Simulation summary

We ran DFT (PBEsol) on the band of the antisymmetric deformation of SiH3 bonded to Ge (2 modes per cell) at the reacting site after the step SiH4(g) → SiH3* + H* (at neighbouring atoms of two dimers in one row (bare Ge and bare Ge)) on clean (2 × 1) Si(001) surface (lateral cell size 2.4 nm²) (remark: not checked against measurements; the product may have lower forms) and found that its infrared intensity (per cell, field normal to the surface) is 0.6 km/mol.
When the band of the antisymmetric Si-O stretch of OH bonded to Si (mixed with the motion of the slab's own bonds; one mode per cell) on amorphous SiO₂ bearing 2.1 O-bound trimethylsilyl (TMS) groups and 2.1 OH per square nanometer (lateral cell size 1.5 nm²) is calculated with DFT (PBEsol) (remark: not checked against measurements; one small patch, and a learned potential made the glass), the infrared intensity (per cell, field normal to the surface) is 8.6 km/mol.
We ran DFT (PBEsol) on the band of the torsion of CH3 bonded to N (the lower in wavenumber of 2 such; one mode per cell) at the reacting site after the step N-H* + HfCp(NMe2)3 → N-Hf(C5H5)(NMe2)2* + HNMe2 on β-Si3N4(0001) with 6.0 NH2 and 6.0 NH per nm² (1.5 nm² cell) (remark: not checked against measurements; the product may have lower forms; less sure, as it couples to atoms that were held; rough, from few k-points) and found that its infrared intensity (per cell, summed over both in-plane directions) is 4.1 km/mol.
When the band of the umbrella of CH3 bonded to C (3 modes per cell) at the reacting site after the step AsH2C(CH3)3(g) → AsHC(CH3)3* + H* (at two bonded surface atoms (bare Al and bare As)) on clean AlAs(110) (lateral cell size 1.4 nm²) is calculated with rev-vdW-DF2 (remark: not checked against measurements; the product may have lower forms), the infrared intensity (per cell, field normal to the surface) is 4.0 km/mol.